DFT results

| Compound | Case | Method | Remark | net number of Mo atoms deposited per unit area per cycle at 100 °C [atoms/nm²] | net number of Si atoms deposited per unit area per cycle at 100 °C [atoms/nm²] | net number of Mo atoms deposited per unit area per cycle at 200 °C [atoms/nm²] | net number of Si atoms deposited per unit area per cycle at 200 °C [atoms/nm²] | net number of Mo atoms deposited per unit area per cycle at 300 °C [atoms/nm²] | net number of Si atoms deposited per unit area per cycle at 300 °C [atoms/nm²] |
|---|---|---|---|---|---|---|---|---|---|
| thermal ALD of MoSi₂ on Si-terminated tetragonal MoSi₂(112) using MoO₂Br₂ and then SiH₃Cl | doses: 10 Pa for 2 s then 100 Pa for 10 s, with 5 s purges | a mean-field microkinetic model on r2SCAN+rVV10//rev-vdW-DF2 (worse than guessing on published processes) | this model missed its lab check; some by-products' volatility is assumed; saturation is unsure, as dense layers rebuild the surface; no growth of MoSi2, with solid SiO2 favoured; that may be false, as this functional puts deposition too far uphill; not yet steady | 0.00 | 0.0055 | 0.00 | 0.0056 | 0.00 | 0.00 |